Computed values

O2U (space group Fm-3m)
functional: r2SCAN+U
average electron effective mass: 4.20 m₀

CrGdO6Po (space group P-31c)
functional: r2SCAN
average electron effective mass: 6.00 m₀

Ca2GeS4 (space group Fddd)
functional: r2SCAN+rVV10
average electron effective mass: 0.63 m₀

NaIn2PuBr6 (space group R3)
functional: r2SCAN+rVV10
average electron effective mass: 28.00 m₀

CrH6LiNa2 (space group Fm-3m)
functional: r2SCAN
average electron effective mass: 2.40 m₀

RhSbSe (space group Pca21)
functional: r2SCAN
average electron effective mass: 0.94 m₀

As4Cl3Nd5O12 (space group P2/c)
functional: r2SCAN
average electron effective mass: 2.30 m₀

IrLi4O6Ti (space group C2)
functional: r2SCAN
average electron effective mass: 5.80 m₀

F6Sn2Sr (space group C2/c)
functional: r2SCAN
average electron effective mass: 1.00 m₀

O8PtS2 (space group C2/m)
functional: r2SCAN+rVV10
average electron effective mass: 2.80 m₀

GaTaO4 (space group C2/m)
functional: r2SCAN
average electron effective mass: 1.70 m₀

In3K2 (space group I4/mmm)
functional: r2SCAN
average electron effective mass: 0.20 m₀

AgAlO4Zn2 (space group I-42m)
functional: r2SCAN
average electron effective mass: 0.28 m₀

bromide of Millon's base (BrHg2N)
functional: r2SCAN+rVV10
average electron effective mass: 0.30 m₀

C28H36N2O4S2 (space group P-1)
functional: r2SCAN+rVV10
average electron effective mass: 3.00 m₀

CeRbSSe (space group R3m)
functional: r2SCAN+rVV10
average electron effective mass: 12.00 m₀